NiFe (P4mm), (110) surface, 7.1 Å film by RPBE (remark: doubtful: it includes the strain energy of another functional's geometry) -> E_surf 2.42 J/m2
matlockite (PbFCl) (P4/nmm), (1 0 0) face, slab thickness = 4.1 Å by DFT-PBEsol -> E_surf 0.22 J/m2